Computed values

## MgCu₂ZrTe₄ [I4̄2m]
PET-OMat-S (machine-learned potential) results
mean atomic volume: 30.6 Å3/atom

## Gd₂In₂Se₅S [Cm]
rVV10 results
Hill shear modulus: 15.20 GPa
VRH Young's modulus: 40.11 GPa
largest atomic spin magnetic moment: 6.939 Bohr magnetons
Hill-averaged Poisson ratio: 0.319

## KGa₂F₇ [Cmmm]
ωB97X results
calculated band gap: 11.76 eV

## B2CO [I-42d], at 10 GPa
DD-RSH-CAM results
calculated lowest direct bandgap: 5.868 eV

## MgZn₂O₃ [Cmc2₁]
PBEsol results
mean atomic volume: 11.8 Å3/atom

## YGeBi [Cmcm]
r2SCAN results
remark: without LO-TO splitting
ω_max(Γ): 181 cm⁻¹

## Na₃MnH₆ [R3̄]
CHGNet 0.3.0 (machine-learned potential) results
mean atomic volume: 10.5 Å3/atom

## sodium cyanide [Cc]
PET-OMat-S (machine-learned potential) results
ΔEf: -0.27 eV/atom
observed: NaCN (cubic, Fm-3m): formation enthalpy = -0.3023 eV/atom